r2SCAN+rVV10 gives Mg2Sn3Se8 in P2/c, No. 13 a theoretical density of 5.26 g cm⁻³ and a cohesion energy of 3.44 eV atom⁻¹. r2SCAN gives NiZn20Si19P40 in P1, No. 1 a bulk elastic modulus of 92 GPa. r2SCAN gives the (211) surface of NiCu3 in Pm-3m (no spin) an E_surf of 2.02 J/m2. r2SCAN predicts that BaWS4 in Pnna, No. 52 has a ΔHf of -1.27 eV atom⁻¹. r2SCAN gives a (011)-oriented MoNi3 surface in Pmmn, No. 59 (without spin polarization) an E_surf of 2.76 J/m2. r2SCAN gives BPH in P6_3mc, No. 186 a theoretical density of 2.01 g cm⁻³, a decomposition energy (negative if stable) of 32 meV per atom and a cohesion energy of 4.27 eV atom⁻¹. r2SCAN+U gives ZnV7O17 in P-1 a V/N of 14.2 Å³/atom. r2SCAN gives AlO2H in P6_3/mmc, No. 194 a calculated direct gap Eg^dir of 6.80 eV. r2SCAN predicts that CuSeO4 in P-1 has a bulk elastic modulus of 37 GPa. r2SCAN+U predicts that a (11-20)-oriented Ni3Mn3(AsO4)4 surface in R32, No. 155 (remark: may be polar) has an E_surf of 0.93 J/m2. r2SCAN gives a (0001)-oriented Ta3C2 surface in P-3m1, No. 164 an E_surf of 2.58 J/m2. HSE06 gives Na3SbO in Cmc2_1, No. 36 a calculated direct gap Eg^dir of 1.49 eV and a calculated band gap in the presence of spin-orbit coupling of 1.31 eV. r2SCAN+rVV10 gives a neutral Zn vacancy in ZnBe3Te4 in I-42m a change in net spin moment caused by a single vacancy of 0.00 μ_B. r2SCAN predicts that the (130) surface of InGaN2 in Pmc21 has an E_surf of 1.65 J/m2. PBEsol predicts that Sc3ZrC3 in I4_132, No. 214 has a bulk elastic modulus of 127 GPa. r2SCAN predicts that a (001)-oriented Ir4GeSb3 surface in P2_1/m, No. 11 has a vacuum work function of 4.77 eV. r2SCAN gives Os4Ir in I4/m, No. 87 a theoretical density of 22.48 g cm⁻³, a decomposition energy (negative if stable) of 105 meV per atom, a cohesion energy of 7.83 eV atom⁻¹ and a total density of states (TDOS) at EF of 0.71 per eV per atom. r2SCAN+rVV10 gives Rb2BiSbTe4 in R-3m, No. 166 a shear modulus of 17 GPa and a tensile modulus of 43 GPa. r2SCAN predicts that Gd5Sc3O12 in R-3, No. 148 has a ΔHf of -3.73 eV atom⁻¹. LDA gives CsHf2Te3Se in P21/m a shear modulus of 16 GPa and a tensile modulus of 41 GPa. r2SCAN gives CaMg3Ni2H8 in P-1, No. 2 a shear modulus of 29 GPa and a tensile modulus of 74 GPa. HSE06 gives lutetium oxyselenide in I4/mmm, No. 139 a calculated direct gap Eg^dir of 3.31 eV and a calculated band gap in the presence of spin-orbit coupling of 2.62 eV. r2SCAN+rVV10 gives Hg4Zn3BeSe8 in C2, No. 5 a V/N of 24.6 Å³/atom. HSE06 gives GaAsO4 in I-4 a calculated bandgap energy of 5.72 eV.